Calculated properties

| crystal | space group | case | theory | result |
|---|---|---|---|---|
| AuCu5Sn6 | C2/m | [100] axis strained uniaxially by +1.5% | SevenNet-l3i5 (machine-learned potential) | average volume per atom 20 A^3/atom |
| InAl4GaN6 | P3m1 | +1% biaxial strain in the (10-10) plane | PET-OMAD-S (machine-learned potential) | elastic strain energy 2.451 meV/atom; direction-averaged in-plane stress σip (positive for tension) 3.457 GPa |